When Ge on Al's site next to Mg on Al's site in wurtzite AlN [P63mc] (in its lowest form at each charge) is calculated with HSEsol (remark: the pair may not be bound; not checked against measurements), the trace of the relaxation volume tensor for q = -2, E_F at the VBM is 13.8 Å^3, the relaxation volume in charge state -2 with the Fermi level at the conduction band minimum is 0.2 Å^3, the linear strain dependence of the formation energy under in-plane biaxial tension on (001), defect charge -2, Fermi level pinned at the valence band edge is -375 meV/%, the strain sensitivity of the defect formation energy under [100] uniaxial tensile stress, signed minimum over orientations (q = -2, Fermi level at VBM) is -137 meV/% and the strain coefficient of the formation energy (tension positive) for uniaxial loading along [100] with free lateral relaxation, most positive over orientations, charge -2, Fermi level at E_V is -127 meV/%.
When the reaction HCl(g) → HCl(surface, split or whole) on Ge(110), with one H on each top Ge atom, after adsorbing 2.9 HCl per nm² (1.36 nm² cell) is calculated with r²SCAN+rVV10 (remark: this method missed its lab check on metals; a rebuilt layer, which a real surface needn't reach), the mean energy of reaction for building up this coverage from zero is -0.30 eV and the mean energy change of the reaction on going from 2.2 nm⁻² to this coverage is -0.17 eV.
We ran r²SCAN ΔSCF on r²SCAN+rVV10 geometries on a C atom (bonded to 3 H and C; one of 2 alike) of intact adsorbed AlMe2(OiPr) on F-covered α-cristobalite SiO2(101) (F coverage = 4.9 nm⁻²) (surface concentration Γ = 0.61 nm⁻²) (remark: its lab check passed, but had no case like this) and found that its E_B(C 1s) (adsorbate-free surface E_vac = 0, calibrated to one experimental line) is 291.18 eV.
When W(CO)6(g) + 4 CH3CH2OH(g) → W(s) + 6 CH3CHO(g) + 2 CO2(g) is calculated with rev-vdW-DF2 (remark: this method missed its lab check, putting depositions too far uphill), the ΔE_rxn (electronic) is 1.04 eV, the free energy of reaction, ΔG_r, at 200 °C and a partial pressure of 1 bar for each gas is -1.40 eV, the free energy of reaction, ΔG_r, at 300 °C and a partial pressure of 1 bar for each gas is -1.83 eV and the free energy of reaction, ΔG_r, at 400 °C and a partial pressure of 1 bar for each gas is -2.25 eV.
We ran r²SCAN + T-matrix and Boltzmann transport on Cu on Si's site in 3C-SiC [F-43m] (charge -1, 2 unpaired electrons, no free-carrier scattering, 1e20 defects/cm³) (remark: this method missed its lab check on dopants that give free carriers; the defect's scattering is probably a little low; leaves out scattering by the defect's spin or reorientation; rough, as its electronic state depends on the k-points; sensitive to a small gap between the defect's levels) and found that its mode-averaged phonon-defect scattering rate at ν = 2 THz is 13 ns⁻¹, its mode-averaged phonon-defect scattering rate at ν = 3 THz is 420 ns⁻¹, its mode-averaged phonon-defect scattering rate at ν = 4 THz is 320 ns⁻¹, its mode-averaged phonon-defect scattering rate at ν = 6 THz is 260 ns⁻¹, its mode-averaged phonon-defect scattering rate at ν = 8 THz is 140 ns⁻¹ and its mode-averaged phonon-defect scattering rate at ν = 12 THz is 110 ns⁻¹.
We ran r²SCAN-D4/SMD//B3LYP-D4 on the aqueous reaction CH3C(O)OOH + SiF3(Ge(SiH3)3) → CH3COOH + SiF3(OGe(SiH3)3) (undissociated molecules at 1 mol/L in pure water, no explicit solvent) (remark: checked against only a few measurements) and found that its ΔG at 25 °C is -429.8 kJ mol⁻¹.
When an unsupported (111) film with a thickness of 0.71 nm, made of gold (Au) [Fm-3m] (thickness: 3 atomic layers, top-side adsorbate: ordered O at 6.8 atoms/nm², temperature: 300 K, transport direction: [1-21]) is calculated with r2SCAN (remark: not checked against measurements; partly reconstructed from the ideal cut; the adsorbed layer is unstable against desorbing as molecules), the ballistic conductance per unit width is 4.95 G₀/nm, the conductance per unit cross-section in the ballistic limit is 0.536 ×10¹⁵ S/m², the bulk-normalized ballistic conductance per area is 0.620, the conductivity relative to bulk at the same constant relaxation time is 0.478 and the G_bal/G_bal,clean along the same crystal direction is 0.597.
We ran r²SCAN+rVV10 on an O atom (in C4FeO4; bonded to C; one of 2 alike) of the adsorbed product of the step Fe(CO)5 → Fe(CO)4* + CO on hydroxylated monoclinic HfO2 (-111) facet with 2.3 terminal OH and 2.3 μ-OH groups per nm² (surface concentration Γ = 0.76 nm⁻²) (remark: the product may have lower forms) and found that its bond distance R(O–C) is 1.14 Å and its z coordinate relative to the highest non-hydrogen atom of the slab without adsorbate is 3.5 Å.
We ran PBEsol on HSE06 geometries on Co on Si's site in Si2N2O [Cmc21] (charge 0, spin 5/2, about C1 symmetry, nucleus: Co with 1 O at 1.78 Å and 3 N at 1.81 to 1.84 Å, part of the defect and with the most spin) and found that its spin-up minus spin-down electron count in the atom's Voronoi cell is 2.946 electrons.
When the 12 Zn atoms in amorphous InGaZnO_x (In/Ga/Zn molar ratio 3/2/1) (no defects, quench #8) is calculated with r2SCAN (remark: not checked against measurements; a learned potential made the glass), the atom-to-atom spread (1σ) of the initial-state Zn 1s shift is 0.29 eV, the min. Zn 1s ΔE_B (initial state, vs. mean) is -0.73 eV and the max. initial-state Zn 1s BE shift (vs. the mean of these Zn atoms) is 0.35 eV.
We ran ωB97M-V/C-PCM//B3LYP-D4 on aqueous-phase scission of the Si-N linkage of the cluster Si(NHSiH3)2(OH)-NHSiH3 (model for Si3N4) by HO2⁻, keeping the anion's O-O bond unbroken (explicit solvation by 3 further H2O, 1 mol dm⁻³ etchant, by an associative mechanism) (remark: this method missed its lab check; the change with temperature is unreliable; ωB97M-V's Si-N barriers are far below those from measured etch rates) and found that its decadic logarithm of the Eyring–Polanyi rate per bond in s⁻¹ at 80 °C with etchant at 1 mol dm⁻³ is 3.9.
We ran r2SCAN on an In atom (bonded to 5 O; 3.46 Å from the defect) at an O vacancy (charge 0; the missing O was bonded to 4 In; nearest metals In at 1.8 Å, In at 2.1 Å, In at 2.2 Å, In at 2.8 Å and In at 3.5 Å) in amorphous InGaZnO_x (In/Ga/Zn molar ratio 4/1/1) (remark: not checked against measurements; a learned potential made the glass; includes a lasting rearrangement of the glass; with the core hole its sign may differ) and found that its In 1s binding energy shift in the initial-state approximation, relative to the In mean in the pristine film is 0.38 eV and its initial-state In 1s core-level shift (CLS) from the same atom's binding energy in the pristine structure is 0.02 eV.